Calculations on RuY<sub>2</sub>Ge (110) (space group Fm-3m) with r2SCAN yield an E<sub>vac</sub> − E<sub>F</sub> of 3.20 eV.
Calculations on Sn<sub>3</sub>PtPd<sub>2</sub> (10-10) (space group P6<sub>3</sub>/mcm) with RPBE yield a ΔE_C (RPBE) of 4.33 eV, a RPBE E<sub>ad</sub>(CH<sub>3</sub>) of 0.96 eV and a difference in adsorption energy (C minus CH<sub>3</sub>) calculated with the RPBE functional of 3.37 eV.
Calculations on SiC (polytype 4H, dopant Al, dopant concentration 10^17.1/cm³, growth temp. 1900 °C, anion share 1) with HSE06 defect energies with PBEsol corrections in mass action yield a log10 of the free hole concentration p in cm⁻³ of 16.45, a log10 of the compensating charge concentration in cm⁻³ of 12.64, a log10 dopant solubility [cm^-3] of 19.95 and a dopant supersaturation of -1.91 eV.
With r2SCAN, we obtain for AlO(OH) (space group Pmn21) a shallow-donor binding energy in the hydrogenic effective-mass approximation of 85.23 meV, an orbit radius of a donor electron in the hydrogenic model of 9.2 Å and a total (electronic + ionic) dielectric constant ε<sub>0</sub> for screening of a point charge of 9.2.
Calculations on Os<sub>3</sub>Tc<sub>9</sub>Th<sub>4</sub>La<sub>2</sub> (0001) (space group R-3m) with PBE yield an E<sub>vac</sub> − E<sub>F</sub> of 2.42 eV.
Calculations on RhAuZn2 (space group P4/mmm) with r2SCAN yield a formation enthalpy of -0.41 eV atom⁻¹.
With r2SCAN, we obtain for AgSc<sub>3</sub>N (space group Pm-3m) a calculated energy band gap of 0.00 eV.
With r2SCAN, we obtain for Zn<sub>2</sub>CuPd (space group Fm-3m) an average volume per atom of 13.3 Å³/atom.